baddeleyite-type HfO2, Al substituting for Hf complexed with Si substituting for Hf, charge -1, C1 symmetry, local vibrational mode: the 3rd highest of 3; DFT-r2SCAN (remark: its lab check passed, but had no case like this; may lie within the host's longitudinal optical band); Δω_harm (²⁸Si→³⁰Si at defect Si): -7.8 1/cm
diamond cubic Si [Fd-3m], vacancy of Si next to interstitial H, charge +1, C3v symmetry, local vibrational mode: the highest of 2, mainly a stretch of Si-H; DFT-r2SCAN; Δω_harm (H→D at the defect): -617.8 1/cm; harmonic isotopic frequency ratio ω_H/ω_D (D substituted for the H atom of the defect): 1.392; ²⁸Si→³⁰Si isotope shift of the harmonic frequency for one Si atom 1.48 Å from the defect's H: -2.3 1/cm
4H-SiC, Si vacancy complexed with interstitial H, 4H polytype, charge -2, C1 but nearly Cs symmetry, local vibrational mode: the 2nd highest of 3, a bend or wag of H across its bond to C; DFT-r2SCAN; harmonic wavenumber shift on replacing ¹²C with ¹³C at a neighboring site 1.10 Å from the defect H atom: -6.8 1/cm
alpha-quartz SiO2 [P3221, #154], N substituting for O complexed with interstitial Na, charge +1, C1 symmetry, local vibrational mode: the 2nd highest of 2, an asymmetric Si-N-Si stretch, in a phonon gap; DFT-r2SCAN (remark: its lab check passed, but had no case like this); Δω_harm (¹⁴N → ¹⁵N at the defect N): -16.8 1/cm; harmonic wavenumber shift Δν for ¹⁸O-for-¹⁶O substitution at a neighboring oxygen atom: -25.5 1/cm
wurtzite GaN [P63mc, #186], Si substituting for Ga complexed with a N interstitial, charge 0, Cs symmetry, local vibrational mode: the 11th highest of 11, in a phonon gap; DFT-r2SCAN (remark: its lab check passed, but had no case like this); Δω_harm (¹⁴N → ¹⁵N at the defect N): -0.6 1/cm; Δω_harm (²⁸Si→³⁰Si at defect Si): -3.0 1/cm
β-Ga2O3 [C2/m], C on O's site next to interstitial H, charge +3, at a 3-fold site of O, C1 but nearly Cs symmetry, local vibrational mode: the 3rd highest of 5, a bend or wag of H across its bond to C; DFT-r2SCAN; Δω_harm (H→D at the defect): -359.9 1/cm; harmonic isotopic frequency ratio ω_H/ω_D (D substituted for the H atom of the defect): 1.363; ¹²C→¹³C isotope shift of the harmonic frequency for the defect's C atom: -1.3 1/cm
β-Si3N4, C substituting for Si complexed with O substituting for N, charge +1, Cs symmetry, local vibrational mode: the highest of 3, mainly a stretch of N-C; DFT-r2SCAN; ¹²C→¹³C isotope shift of the harmonic frequency for the defect's C atom: -30.8 1/cm; ν_harm(¹⁵N) − ν_harm(¹⁴N) for substitution of one N at a distance of 1.38 Å from the defect C: -9.5 1/cm
wurtzite ZnO, Zn vacancy complexed with interstitial H, charge -1, Cs symmetry, local vibrational mode: the 4th highest of 5 found about its light atoms, mostly of atoms other than the defect's H, in a phonon gap; DFT-r2SCAN (remark: its lab check passed, but had no case like this; further local modes may be missing); Δω_harm (H→D at the defect): -7.3 1/cm; harmonic isotopic frequency ratio ω_H/ω_D (D substituted for the H atom of the defect): 1.020; Δω_harm (¹⁶O → ¹⁸O at an O site 0.98 Å from the defect H): -12.7 1/cm